DFT results

- triclinic C₈H₅BrN₂O₆ (P1̄): rVV10 (remark: doubtful) electron effective mass 9.10 electron masses
- trigonal Sc₂H₂IBr₃ (P3m1): rev-vdW-DF2 electron effective mass 1.52 electron masses
- hexagonal LuAgO₂ (P6₃/mmc): WC electron effective mass 0.49 electron masses
- cubic Cs₂ThCl₆ (Fm3̄m): HSE06 electron effective mass 1.55 electron masses
- triclinic C₂₈H₁₂F₄N₄O₂S₂ (P1̄), at 1 GPa: LDA (remark: doubtful: the gap is so narrow that the bands may be inverted) electron effective mass 1.71 electron masses
- orthorhombic Pb₂Zn₃S₂Se₃ (Imm2): r²SCAN electron effective mass 1.29 electron masses
- hexagonal NaPuCO₅ (P6₃/mmc), +1.2% biaxial strain in the (11-20) plane: r²SCAN (remark: doubtful) electron effective mass 4.99 electron masses
- hexagonal LiAgC₂ (P6̄m2), +3% biaxial strain in the (0001) plane, other dimensions held: HSE12 electron effective mass 0.37 electron masses
- rhombohedral ordered In₀.₄Al₀.₆P (R3m), -0.75% biaxial strain in the (10-10) plane: r²SCAN electron effective mass 0.36 electron masses
- monoclinic KAgPbSe₂ (P2/c): BEEF-vdW electron effective mass 0.59 electron masses
- tetragonal Sc₃O₄Br (P4/mmm): PBEsol electron effective mass 1.02 electron masses
- monoclinic Bi₃SbS₃ (P2₁/m), +2% biaxial strain in the (100) plane: PBEsol electron effective mass 0.11 electron masses
- rhombohedral ordered In₀.₅Ga₀.₂₅Al₀.₂₅P (R3m), -0.8% biaxial strain in the (0001) plane: LDA electron effective mass 0.11 electron masses
- SiCl4 (I-43m): TASK electron effective mass 3.62 electron masses
- Cs3NbO2S2 (Imm2): PBEsol electron effective mass 0.61 electron masses
- monoclinic Ge₃C₄ (C2/m): PBEsol electron effective mass 0.36 electron masses